First-principles data

crystal, case, functional, isotropic HFCC for ¹³C [MHz], axial component b of the carbon-13 hyperfine tensor (A∥ = a + 2b) [MHz], spin density integrated over the atom's Voronoi cell [electrons]
diamond (C), "Be–N complex (Be_C–N_C), charge +1, spin 1, about C3v symmetry, nucleus: C with 3 C at 1.49 to 1.51 Å and 1 Be at 1.71 Å, with the most spin, mean of 3 alike", DD-PBE0 on HSE06 geometries, 24.0, 15.6, 0.253
4H-SiC, "defect pair of Be replacing Si and vanadium replacing Si, 4H polytype, charge -2, spin 1/2, on the hexagonal site of Si and the quasi-cubic site of Si, about Cs symmetry, nucleus: C with 3 Si at 1.85 to 1.88 Å and 1 V at 1.98 Å, 1.98 Å from the atom with the most spin, mean of 2 alike", DD-PBE0 on HSE06 geometries, -14.0, 1.06, -0.004